Computed values

r2SCAN+D3(BJ) predicts that the (110) surface of ZnCN2 (space group I-42d, tetragonal) (9.3 Å thin film) has an E_vac − E_VBM of 6.33 eV.

DFT (r2SCAN) gives a neutral B interstitial defect in Ba3Zn4Ge2 (space group C2/m, monoclinic) (27-atom host supercell) a DOS within ~0.4 eV of E_F of 0.498 states/eV per atom.

PET-MAD-S 1.6 (machine-learned potential) predicts that TaNbSn (space group I4mm) (remark: without LO-TO splitting) has a highest-frequency Γ mode without LO–TO splitting of 197 cm⁻¹.

WC gives a (110) film of BaPdS2 (about 11 Å thick, with Ca for the outermost Ba) an electron affinity (EA) of 3.68 eV.

DFT (PBEsol) gives a neutral Li interstitial defect in alpha-CaB2H8 (space group Fddd, orthorhombic) (44-atom supercell, referenced to the pure elements) an E_form of 0.59 eV.

DFT (PBEsol) gives the (100) surface of UAs2 (space group P4/nmm, tetragonal) (3.9 Å thin film) an E_vac − E_VBM of 5.33 eV.

hybrid DFT (HSE06) gives the (100) surface of Ga2STe2 (space group Imm2, orthorhombic) (8.2 Å thin film) an E_vac − E_VBM of 6.03 eV.

DFT (PBEsol) gives MgHfIr2 (space group P4/mmm, tetragonal) a bulk modulus B of 185 GPa.

DFT (r2SCAN) predicts that the (100) surface of HgS (space group Pmmn, orthorhombic) (6.3 Å thin film) has a computed E_g^dir of 1.241 eV. When bulk HgS (cinnabar (alpha), P3121) is measured, the band gap is 2.1 eV (direct).

r2SCAN+rVV10 predicts that the (100) surface of ScTaO4 (space group Pmn2_1, orthorhombic) (3.9 Å thin film) has an electron affinity (EA) of 2.57 eV.

BEEF-vdW gives La3ZnCd2Ga9 (space group F222) a DOS within ~0.4 eV of E_F of 0.405 states/eV per atom and an energy relative to the composition-weighted average of LaZnGa3 and LaCdGa3 in their I-4m2 forms of 1.004 meV per atom.

rSCAN predicts that ullmannite-type IrSbSe has a computed energy band gap of 1.50 eV.

SCAN+rVV10 gives Ag2HgGeTeSSe2 (space group P1) (remark: doubtful: it includes the strain energy of another functional's geometry) an energy relative to the composition-weighted average of Ag2HgGeS2Se2 and Ag2HgGeTe2Se2 in their C2 forms of 6.540 meV per atom.

DFT (PBEsol) gives the (100) surface of FeCo4Ni8 (space group C2/m, monoclinic) (11.6 Å thin film) a computed energy band gap of 0.00 eV.

MACE-MPA-0 (machine-learned potential) predicts that ordered Hg0.5Zn0.5Se (space group I-42d, tetragonal) has a heat of formation of -0.46 eV per atom.

vdW-DF-cx predicts that a sheet of CrAlSe3 (space group Cmc21) (2 layers) has an E_vac − E_VBM of 5.78 eV.

PBEsol+DMFT gives Pt-site Si in CuAu-I-type PtMn (sublattice concentration 1/16) a largest local d moment surviving at long times in the paramagnet of 3.707 μ_B and a max. instantaneous d moment of 3.846 μ_B.

DFT-LDA predicts that CaNi3Cu2 (space group Cmmm, orthorhombic) has a computed energy band gap of 0.00 eV.

DFT (PBEsol) gives a neutral B interstitial in FePd3 (space group P63/mmc) (24-atom cell, Fe-rich) an E_form of 0.15 eV.

DFT (PBEsol) predicts that the (101) surface of Zr3RuFe2 (space group P4/mmm, tetragonal) (6.0 Å thin film) has a net magnetization of 0.31 Bohr magnetons per atom.

hybrid DFT (HSE06) gives Sc-site Ta (next to 3 Al, 4 Cu, 1 Ir and 6 Sc) in Sc4IrCu2Al (space group R-3m, rhombohedral) (sublattice concentration 1/16) a DOS within ~0.4 eV of E_F of 0.476 states/eV per atom.

AM05 predicts that the (110) surface of MgY2Au (space group P4/mmm, tetragonal) (12.9 Å thin film) has a computed energy band gap of 0.00 eV.

DFT (PBEsol) predicts that Re-site Bi in a sheet of ReOF2 (sublattice concentration 1/8) (remark: doubtful) has an E_vac − E_VBM of 6.93 eV.

rVV10 predicts that ordered In0.75Ga0.25Se0.75S0.25 (space group Pm, monoclinic) (remark: without LO-TO splitting) has a highest-frequency Γ mode without LO–TO splitting of 287 cm⁻¹.